Task: estimate the r²SCAN+rVV10 result for a reorganized form of the bare monoclinic HfO2 (001) facet after HCl adsorption to a coverage of 0.9 nm⁻² (surface unit cell of 1.05 nm²).
Answer: ⟨q_Bader⟩, added Cl, CN_Hf = 2 -0.72 e and d(Cl-Hf), mean for added Cl bonded to 2 Hf 2.647 angstrom